| Compound | Symmetry | Case | expt. | Method | Result |
|---|---|---|---|---|---|
| wurtsalt ZnZrN2 | P3m1, #156 | - | - | DFT (r2SCAN) | calculated density 6.226 g/cm3; mean nearest-neighbour distance 2.038 Å; cell length a 3.281 Å; lattice parameter c 5.283 Å; mean distance d_avg of the 6 nearest atoms from the Zr site 2.232 Å |
| PdMgF6 | R-3, #148 | - | density 4.21 g/cm³ (LiSbF6 type, X-ray), a = 4.98, c = 13.48 Å (LiSbF6 type) | DFT (r2SCAN) | calculated density 4.236 g/cm3; mean nearest-neighbour distance 1.923 Å; cell length a 4.953 Å; lattice parameter c 13.55 Å; mean distance d_avg of the 6 nearest atoms from the Mg site 1.989 Å |
| CsRbZn2Sb2 | P-3m1 | - | - | DFT (r2SCAN) | calculated density 4.673 g/cm3; mean nearest-neighbour distance 3.065 Å; cell length a 4.559 Å; lattice parameter c 11.70 Å; mean distance d_avg of the 3 nearest atoms from the Sb site 2.632 Å |
| K2HgSiS2Se2 | C2 | - | - | DFT (r2SCAN) | calculated density 4.216 g/cm3; mean nearest-neighbour distance 2.507 Å; cell length a 13.49 Å; b-axis length 5.607 Å; lattice parameter c 5.510 Å; angle β between the conventional lattice vectors a and c 91.37 ° |
| Rb4Ta3NbO12 | Im-3m | - | - | DFT (r2SCAN) | calculated density 7.393 g/cm3; mean nearest-neighbour distance 2.183 Å; cell length a 8.069 Å; mean distance d_avg of the 12 nearest atoms from the Rb site 2.853 Å |
| Mo2IrNi | I4/mmm | - | - | DFT (r2SCAN) | calculated density 13.24 g/cm3; mean nearest-neighbour distance 2.653 Å; cell length a 3.751 Å; lattice parameter c 7.893 Å; mean distance d_avg of the 12 nearest atoms from the Ir site 2.699 Å |
| Ga2TaBiO8 | Cmmm, #65 | - | - | DFT (r2SCAN) | calculated density 8.060 g/cm3; mean nearest-neighbour distance 1.992 Å; cell length a 6.496 Å; b-axis length 6.632 Å; lattice parameter c 6.287 Å; mean distance d_avg of the 6 nearest atoms from the Bi site 2.103 Å |
| RuSbS | P2_1/c, #14 | - | density 7.76 g/cm³ (arsenopyrite type, 298 K, X-ray density) | DFT (r2SCAN) | calculated density 7.634 g/cm3; mean nearest-neighbour distance 2.413 Å; cell length a 6.217 Å; b-axis length 6.157 Å; lattice parameter c 6.230 Å; angle β between the conventional lattice vectors a and c 111.6 ° |
| Ba2ZnGe | R3m, #160 | - | - | DFT (r2SCAN) | calculated density 4.479 g/cm3; mean nearest-neighbour distance 3.010 Å; cell length a 4.419 Å; lattice parameter c 27.14 Å; mean distance d_avg of the 3 nearest atoms from the Zn site 2.551 Å |
| TlGeP | P3m1 | - | - | DFT (r2SCAN) | calculated density 6.551 g/cm3; mean nearest-neighbour distance 2.493 Å; cell length a 4.178 Å; lattice parameter c 10.33 Å; mean distance d_avg of the 4 nearest atoms from the Tl site 2.610 Å |
| MgAg2SiS4 | P-42m | - | - | DFT (r2SCAN) | calculated density 3.806 g/cm3; mean nearest-neighbour distance 2.283 Å; cell length a 5.432 Å; lattice parameter c 5.860 Å; mean distance d_avg of the 4 nearest atoms from the Si site 2.140 Å |
| CaAgRhH6 | F-43m, #216 | +1.5% uniaxial strain along [001] | - | DFT (r2SCAN) | calculated density 4.920 g/cm3; mean nearest-neighbour distance 1.834 Å; shortest Rh–neighbor distance in the first coordination shell 1.652 Å; maximum first-shell Rh–neighbour separation r_max 1.653 Å; average transverse strain -0.436 % |
| MgYPd2 | Fm-3m, #225 | - | - | DFT (r2SCAN) | calculated density 7.144 g/cm3; mean nearest-neighbour distance 2.909 Å; cell length a 6.718 Å; mean distance d_avg of the 8 nearest atoms from the Pd site 2.909 Å |
| Mg2HgGe | Fm-3m | - | - | DFT (r2SCAN) | calculated density 6.726 g/cm3; mean nearest-neighbour distance 2.955 Å; cell length a 6.824 Å; mean distance d_avg of the 8 nearest atoms from the Mg site 2.955 Å |
| CdZnTe2 | P3m1, #156 | - | - | DFT (r2SCAN) | calculated density 5.639 g/cm3; mean nearest-neighbour distance 2.719 Å; cell length a 4.460 Å; lattice parameter c 22.20 Å; mean distance d_avg of the 4 nearest atoms from the Te site 2.748 Å |
| AgLa3Y2 | P4/mmm, #123 | - | - | DFT (PBEsol) | calculated density 6.292 g/cm3; mean nearest-neighbour distance 3.383 Å; cell length a 3.684 Å; lattice parameter c 13.65 Å; mean distance d_avg of the 12 nearest atoms from the Ag site 3.382 Å |